[r2SCAN] LaIrNiAs2 (P4/nmm), (100) surface plane, film thickness 4.4 Å: calculated bandgap = 0.00 eV
[r2SCAN] cubic CsPbF3 (Pm-3m): calculated bandgap = 3.18 eV
[GLLB-SC] GeSi7 (Cmm2), (010) surface, 19.0 Å film, hydrogen-capped: calculated bandgap = 0.87 eV
[r2SCAN] orthorhombic BaI2 (Pnma): calculated bandgap = 3.96 eV